DFT results

formula	symmetry	system	measured	method	remark	result
BaFeP	P4/nmm	(100) surface, 9.5 Å film	-	GGA-PBEsol	-	electron work function 2.77 eV
MnS₄Y₂	Cmc2₁	-	-	HSE	not the ground state	calculated maximum gap around the Fermi energy 1.531 eV; calculated E_LUMO − E_HOMO 1.531 eV; largest local spin magnetic moment μ_spin 4.546 μ_B
normal spinel Al₂NiO₄	-	-	-	PBEsol+DMFT	-	maximum long-time d-shell magnetic moment in the paramagnetic phase 1.905 μ_B; largest instantaneous d-shell magnetic moment 1.930 μ_B
Li₂MgSi	F4̄3m	neutral V_Mg, 64 atoms per supercell	-	r²SCAN	-	mean outward displacement of first-shell atoms from the defect site -0.518 Å; largest displacement magnitude among host-lattice atoms 1.039 Å
Br₆Pb₂Sn	R3̄m	neutral V_Sn, 36 atoms per supercell, pure elements as reference	-	LDA	-	defect formation enthalpy ΔH_f 2.09 eV
NiSi	Pmmn	Mg substituting for Ni, 1 in 16	-	MACE-MPA-0 (machine-learned potential)	doubtful: it relaxed to a cell whose proportions differ from the given one's by over 8%	substitution energy 2.11 eV
LuNbO₈Si₂	I4̄	neutral V_Nb, 48 atoms per supercell, pure elements as reference	-	LDA	doubtful: it includes the strain energy of another functional's geometry	defect formation enthalpy ΔH_f 17.23 eV
Ca₂Cu₄PSi₃	P4mm	neutral Cu_Si (site 3 of 3), 40 atoms per supercell, pure elements as reference	-	LDA	doubtful: it includes the strain energy of another functional's geometry	defect formation enthalpy ΔH_f 1.26 eV
B-type Sc2O3	C2/m	Na atom occupying a Sc lattice site (site 3 of 3), 1 in 12	undoped Sc2O3 (bixbyite, Ia-3): band gap = 6.3 eV	vdW-DF-cx	-	calculated maximum gap around the Fermi energy 3.053 eV; calculated E_LUMO − E_HOMO 0.000 eV
MoS₈Sn₂V	P3m1	Te_S (site 2 of 8), substituted fraction x = 1/32	-	r²SCAN+D3(BJ)	-	electronic density of states near the Fermi level (within about 0.4 eV) 0.173 states/eV per atom; cell spin magnetic moment 4.3 μ_B; largest local spin magnetic moment μ_spin 1.195 μ_B
CoPSe	P213	(001) surface, 11.0 Å film	-	HSE	-	calculated bandgap energy 1.05 eV
CdHgSb₈Sn₄Zn₂	C2	-	-	MACE-MPA-0 (machine-learned potential)	-	Voigt–Reuss–Hill shear modulus 10.91 GPa; aggregate Young's modulus Y (VRH) 29.97 GPa; maximum zone-centre phonon frequency ω_max of the modelled cell 190.1 cm⁻¹; ΔE_mix vs. Ama2 HgZnSn₂Sb₄ and Ama2 CdZnSn₂Sb₄ 0.268 meV atom⁻¹; polycrystalline Poisson's ratio ν (Hill average) 0.373; polycrystalline P-wave velocity 3.063 km/s
zincblende CSn	F4̄3m	neutral V_C, 32 atoms per supercell	-	GGA-PBEsol	doubtful: the moment doesn't fit the electron count, so bands are partly filled on this k-mesh	cell spin magnetic moment 0.663 μ_B; largest local spin magnetic moment μ_spin 0.049 μ_B
Mg2AgInS4	I-42m	Bi substituting for S, 5% Bi	-	HISS	-	calculated maximum gap around the Fermi energy 1.443 eV; calculated E_LUMO − E_HOMO 1.443 eV; cell spin magnetic moment 1 μ_B; largest local spin magnetic moment μ_spin 0.327 μ_B
AgBiF4	I41md	Pb substituting for Bi, 1 in 4	-	r²SCAN+rVV10	-	cell spin magnetic moment 1 μ_B; largest local spin magnetic moment μ_spin 0.319 μ_B
Ga₃La₄Rh	Pmm2	neutral V_Rh, 32 atoms per supercell	-	GGA-PBEsol	-	electronic density of states near the Fermi level (within about 0.4 eV) 1.031 states/eV per atom